r²SCAN+rVV10 gives the etch step F2(g) → F (on the site's neighbour H) + F (on the site's own Si), with the surface's Si-H parted, which frees HF (the first reaction of F2 near the Si-C back bond of (*C)3SiH) on 4H-SiC(0001):H (1 H per top Si) (0.98 nm² cell) (remark: on the hexagonally stacked one of this polytype's two terraces) a theoretical energy gap E<sub>g</sub> of the thin slab with its surface states prior to the reaction of 2.84 eV and a theoretical energy gap E<sub>g</sub> of the thin slab with its surface states after reaction, before product desorption of 2.82 eV.

r²SCAN+rVV10 predicts that the etch step (*Ge)Si(OH)3 + H2O(g) → *GeH + Si(OH)4(g) (H2O breaking the last Si-Ge back bond; once the site has reacted with 2 H2O) on Si<sub>0.5</sub>Ge<sub>0.5</sub>(100)-2×1 with one H saturating the dangling bond of each dimer atom (at the Si that starts bonded to O at 1.63, O at 1.64, O at 1.64 and Ge at 2.39 Å, whose 2.39 Å bond breaks, 1.22 nm² cell) (remark: its k-points omit Γ, so the gap may be too wide; may include the relief of strain in an etched pit; one random arrangement of the alloy) has a theoretical post-step slab gap (thin slab, incl. surface states, free of gaseous products) of 1.80 eV.

HSE06-D3(BJ)//r²SCAN+rVV10 gives the reaction SnH4(g) → SnH3* + H* (dissociative adsorption) at the two atoms of one dimer (bare Si and bare Si) on otherwise Cl-covered Si(001)-2×1 (2.36 nm² cell) (remark: its k-points omit Γ, so the gap may be too wide) a theoretical initial band gap E<sub>g</sub> of the thin slab with its surface states of 1.56 eV, a position of the slab's highest filled level on the vacuum scale prior to the reaction step of -6.32 eV, an E<sub>LUMO</sub> of the slab vs. vacuum (before the step) of -4.76 eV, a theoretical E<sub>LUMO</sub> − E<sub>HOMO</sub> of the thin slab in the TS configuration (surface states counted) of 1.84 eV and a theoretical band gap E<sub>g</sub> of the thin slab with its surface states in the product-adsorbed configuration of 2.29 eV.

HSE06-D3(BJ)//r²SCAN+rVV10 gives the etch step (*O)3Si(CH3) + H(g) → (*O)3Si(CH2•) + H2(g) (H• taking H) on α-cristobalite SiO<sub>2</sub>(101) at a single-silanol coverage of 4.9 groups/nm² (1.63 nm² cell) a theoretical energy gap E<sub>g</sub> of the thin slab with its surface states prior to the reaction of 7.57 eV, a vacuum-referenced highest occupied eigenvalue of the slab prior to the step of -8.83 eV, an energy of the lowest unoccupied state of the initial slab, referenced to vacuum of -1.27 eV, a theoretical thin-slab energy gap at the reaction saddle point, taking surface states into account of 3.22 eV, a theoretical post-step slab gap (thin slab, incl. surface states, free of gaseous products) of 4.03 eV and a vacuum-referenced energy of the slab's highest occupied state after reaction and desorption of any volatile product of -6.95 eV.

HSE06-D3(BJ)//r²SCAN+rVV10 predicts that the etch step (*N)2(*NH)Si(OH) + HCl(g) → (*N)2SiCl(OH)···*NH2 (HCl adding across the Si-N back bond (to *NH)) on β-Si3N4(0001) with 6.0 NH2 and 6.0 NH per nm² (1.50 nm² cell) has a theoretical energy gap E<sub>g</sub> of the thin slab with its surface states prior to the reaction of 4.39 eV, a vacuum-referenced highest occupied eigenvalue of the slab prior to the step of -5.08 eV and an energy of the lowest unoccupied state of the initial slab, referenced to vacuum of -0.69 eV.